Calculated properties

Within LDA (VWN), tetragonal TaRuCo2 (space group I4/mmm, tetragonal) (-1.6% biaxial strain parallel to (001)) is found to have a mean density of states in a window of roughly ±0.2 eV centred on E_F of 0.856 states/eV per atom and a ⟨v_F⟩ of 3.011 10⁵ m/s.
Within DFT (LDA), tetragonal Sc5Ag4Si (space group P4/mmm, tetragonal) (remark: doubtful: the average over energy may be far from the value at the Fermi level itself, and can even change the other way) is found to have a mean density of states in a window of roughly ±0.2 eV centred on E_F of 0.919 states/eV per atom.
trigonal Zr6Ge2N (space group P-31m, trigonal) (+2% biaxial strain parallel to (11-20)) was studied in DFT-r2SCAN, where its mean density of states in a window of roughly ±0.2 eV centred on E_F equals 0.789 states/eV per atom, its E_strained − E_unstrained equals 7.040 meV/atom and its average in-plane normal stress (+ tensile, − compressive) equals 2.834 GPa.
Within DFT-PBEsol, orthorhombic Hf4Ti2SiGe3 (space group Amm2, orthorhombic) (uniaxial strain ∥ [100]: -1.2%) is found to have a mean density of states in a window of roughly ±0.2 eV centred on E_F of 0.845 states/eV per atom, an E_strained − E_unstrained of 1.257 meV/atom and a stress along the uniaxial loading direction (positive for tension) of -1.919 GPa.
tetragonal Ca2CrO4 (space group I4/mmm, tetragonal) was studied in r2SCAN+SOC, where its mean density of states in a window of roughly ±0.2 eV centred on E_F equals 0.353 states/eV per atom, its highest spin moment of any atom equals 1.942 Bohr magnetons and its maximum on-site orbital magnetic moment (absolute value) equals 0.030 Bohr magnetons.
tetragonal Pd4Sn2BiSb (space group I-4m2, tetragonal) (lattice fixed to that of Au4Sn2BiSb) was studied in DFT-HSE06, where its mean density of states in a window of roughly ±0.2 eV centred on E_F equals 0.454 states/eV per atom.
rhombohedral NiCl3 (space group R-3c, rhombohedral) was studied in DFT-PBEsol, where its mean density of states in a window of roughly ±0.2 eV centred on E_F equals 0.671 states/eV per atom, its spin polarisation of the electronic states near the Fermi level equals 2.75 % and its highest spin moment of any atom equals 0.474 Bohr magnetons.
Within MS-B86bl, tetragonal Au4NiCd (space group P4/mmm, tetragonal) is found to have a mean density of states in a window of roughly ±0.2 eV centred on E_F of 0.430 states/eV per atom.
Within DFT-PBEsol, orthorhombic Nb5Pb (space group Cmmm, orthorhombic) (-1% biaxial strain parallel to (010)) is found to have a mean density of states in a window of roughly ±0.2 eV centred on E_F of 0.819 states/eV per atom, an E_strained − E_unstrained of 2.980 meV/atom and an average in-plane normal stress (+ tensile, − compressive) of -2.664 GPa.
Within DFT-HSE06, rhombohedral GeSbTe3 (space group R3m, rhombohedral) is found to have a mean density of states in a window of roughly ±0.2 eV centred on E_F of 0.461 states/eV per atom.
Within DFT-r2SCAN, orthorhombic Ba2Ni3O5 (space group Immm, orthorhombic) (lattice fixed to that of Ba2Cu3O5) is found to have a mean density of states in a window of roughly ±0.2 eV centred on E_F of 0.284 states/eV per atom and a spin polarisation of the electronic states near the Fermi level of -7.31 %.
hexagonal Ni3Au (space group P63/mmc, hexagonal) was studied in DFT (LDA), where its mean density of states in a window of roughly ±0.2 eV centred on E_F equals 1.917 states/eV per atom, its spin polarisation of the electronic states near the Fermi level equals -76.64 % and its highest spin moment of any atom equals 0.505 Bohr magnetons.
trigonal Ti2ZrSe5Te (space group P3m1, trigonal) (-1.5% biaxial strain parallel to (0001)) was studied in DFT-r2SCAN, where its mean density of states in a window of roughly ±0.2 eV centred on E_F equals 0.221 states/eV per atom.
cubic TaRh3B (space group Pm-3m, cubic) (lattice fixed to that of HfRh3B) was studied in DFT (LDA), where its mean density of states in a window of roughly ±0.2 eV centred on E_F equals 1.369 states/eV per atom.
tetragonal Ca2IrNi3P4 (space group P-4m2, tetragonal) (P = 16 GPa) was studied in HISS+SOC, where its mean density of states in a window of roughly ±0.2 eV centred on E_F equals 0.306 states/eV per atom.
tetragonal ZrNiAuSi2 (space group I-4m2, tetragonal) (lattice fixed to that of ZrNiCuSi2) was studied in DFT (LDA), where its mean density of states in a window of roughly ±0.2 eV centred on E_F equals 0.326 states/eV per atom.